Compound	Symmetry	Functional	Result
BiCaFSe2	P4/nmm	r2SCAN + spin-orbit coupling	spin-orbit-induced spin splitting in the valence band 0.00 meV; VB spin-splitting coefficient α 0.00 eV Å; SOC-induced conduction-band spin splitting 0.00 meV; conduction-band spin-splitting coefficient α 0.00 eV Å
AcCl4La3O4	Pmm2	r2SCAN + spin-orbit coupling	spin-orbit-induced spin splitting in the valence band 58 meV; SOC-induced conduction-band spin splitting 0.00 meV
C34H30N4S2	P-1	r2SCAN + spin-orbit coupling	spin-orbit-induced spin splitting in the valence band 0.00 meV; VB spin-splitting coefficient α 0.00 eV Å; SOC-induced conduction-band spin splitting 0.00 meV; conduction-band spin-splitting coefficient α 0.00 eV Å
Pd2ZrO6	P-31m	r2SCAN + spin-orbit coupling	spin-orbit-induced spin splitting in the valence band 0.00 meV; VB spin-splitting coefficient α 0.00 eV Å; SOC-induced conduction-band spin splitting 0.00 meV; conduction-band spin-splitting coefficient α 0.00 eV Å
TiSn3O8	Immm	r2SCAN + spin-orbit coupling	spin-orbit-induced spin splitting in the valence band 0.00 meV; VB spin-splitting coefficient α 0.00 eV Å; SOC-induced conduction-band spin splitting 0.00 meV; conduction-band spin-splitting coefficient α 0.00 eV Å
BaGeO5Sn	C2/c	r2SCAN + spin-orbit coupling	spin-orbit-induced spin splitting in the valence band 0.00 meV; VB spin-splitting coefficient α 0.00 eV Å; SOC-induced conduction-band spin splitting 0.00 meV; conduction-band spin-splitting coefficient α 0.00 eV Å
AlLiPo2	I-42d	r2SCAN + spin-orbit coupling	spin-orbit-induced spin splitting in the valence band 6 meV; VB spin-splitting coefficient α 0.30 eV Å; SOC-induced conduction-band spin splitting 1 meV; conduction-band spin-splitting coefficient α 0.11 eV Å
Cs3P2Cl9	P-3m1	r2SCAN + spin-orbit coupling	spin-orbit-induced spin splitting in the valence band 0.00 meV; VB spin-splitting coefficient α 0.00 eV Å; SOC-induced conduction-band spin splitting 0.00 meV; conduction-band spin-splitting coefficient α 0.00 eV Å
CdK2Se4Zr	P2/m	r2SCAN + spin-orbit coupling	spin-orbit-induced spin splitting in the valence band 0.00 meV; VB spin-splitting coefficient α 0.00 eV Å; SOC-induced conduction-band spin splitting 0.00 meV; conduction-band spin-splitting coefficient α 0.00 eV Å
Br9CdCs3Pb2	P-3m1	r2SCAN + spin-orbit coupling	spin-orbit-induced spin splitting in the valence band 0.00 meV; VB spin-splitting coefficient α 0.00 eV Å; SOC-induced conduction-band spin splitting 0.00 meV; conduction-band spin-splitting coefficient α 0.00 eV Å
HfO5Y2	Cmcm	r2SCAN + spin-orbit coupling	spin-orbit-induced spin splitting in the valence band 0.00 meV; VB spin-splitting coefficient α 0.00 eV Å; SOC-induced conduction-band spin splitting 0.00 meV; conduction-band spin-splitting coefficient α 0.00 eV Å
AlCs2F4H	P4/mmm	r2SCAN + spin-orbit coupling	spin-orbit-induced spin splitting in the valence band 0.00 meV; VB spin-splitting coefficient α 0.00 eV Å; SOC-induced conduction-band spin splitting 0.00 meV; conduction-band spin-splitting coefficient α 0.00 eV Å
CsCl-type cesium auride	Pm-3m	r2SCAN + spin-orbit coupling	spin-orbit-induced spin splitting in the valence band 0.00 meV; VB spin-splitting coefficient α 0.00 eV Å; SOC-induced conduction-band spin splitting 0.00 meV; conduction-band spin-splitting coefficient α 0.00 eV Å
CsCd4P3	P4/mmm	r2SCAN + spin-orbit coupling	spin-orbit-induced spin splitting in the valence band 0.00 meV; VB spin-splitting coefficient α 0.00 eV Å; SOC-induced conduction-band spin splitting 0.00 meV; conduction-band spin-splitting coefficient α 0.00 eV Å
Ba2AlSiP	P21/m	r2SCAN + spin-orbit coupling	spin-orbit-induced spin splitting in the valence band 0.00 meV; VB spin-splitting coefficient α 0.00 eV Å; SOC-induced conduction-band spin splitting 0.00 meV; conduction-band spin-splitting coefficient α 0.00 eV Å
potassium metathiosilicate	C2/m	r2SCAN + spin-orbit coupling	spin-orbit-induced spin splitting in the valence band 0.00 meV; VB spin-splitting coefficient α 0.00 eV Å; SOC-induced conduction-band spin splitting 0.00 meV; conduction-band spin-splitting coefficient α 0.00 eV Å
CsLiS2Sn	C2/m	r2SCAN + spin-orbit coupling	spin-orbit-induced spin splitting in the valence band 0.00 meV; VB spin-splitting coefficient α 0.00 eV Å; SOC-induced conduction-band spin splitting 0.00 meV; conduction-band spin-splitting coefficient α 0.00 eV Å
CaO4Sr3	Pm-3m	r2SCAN + spin-orbit coupling	spin-orbit-induced spin splitting in the valence band 0.00 meV; VB spin-splitting coefficient α 0.00 eV Å; conduction-band spin-orbit splitting ΔSO 0.004 eV; SOC-induced conduction-band spin splitting 0.00 meV; conduction-band spin-splitting coefficient α 0.00 eV Å
platinum diphosphide	Pnnm	r2SCAN + spin-orbit coupling	spin-orbit-induced spin splitting in the valence band 0.00 meV; VB spin-splitting coefficient α 0.00 eV Å; SOC-induced conduction-band spin splitting 0.00 meV; conduction-band spin-splitting coefficient α 0.00 eV Å
WS2	P-6m2	r2SCAN + spin-orbit coupling	spin-orbit-induced spin splitting in the valence band 0.00 meV; SOC-induced conduction-band spin splitting 220 meV
TlBa3IrO6	R-3c	r2SCAN + spin-orbit coupling	spin-orbit-induced spin splitting in the valence band 0.00 meV; VB spin-splitting coefficient α 0.00 eV Å; SOC-induced conduction-band spin splitting 0.00 meV; conduction-band spin-splitting coefficient α 0.00 eV Å
NiO6Sr3Zn	R-3c	r2SCAN + spin-orbit coupling	spin-orbit-induced spin splitting in the valence band 0.00 meV; VB spin-splitting coefficient α 0.00 eV Å; SOC-induced conduction-band spin splitting 0.00 meV; conduction-band spin-splitting coefficient α 0.00 eV Å
Fr2H2Po	C2/c	r2SCAN + spin-orbit coupling	spin-orbit-induced spin splitting in the valence band 0.00 meV; VB spin-splitting coefficient α 0.00 eV Å; SOC-induced conduction-band spin splitting 0.00 meV; conduction-band spin-splitting coefficient α 0.00 eV Å
BrCl3Na4O12	R3	r2SCAN + spin-orbit coupling	spin-orbit-induced spin splitting in the valence band 2 meV; SOC-induced conduction-band spin splitting 73 meV